monoclinic Al2TiI4Br4 (space group C2/m, No. 12)
functional: hybrid DFT (HSE06)
calculated electronic band gap: 2.94 eV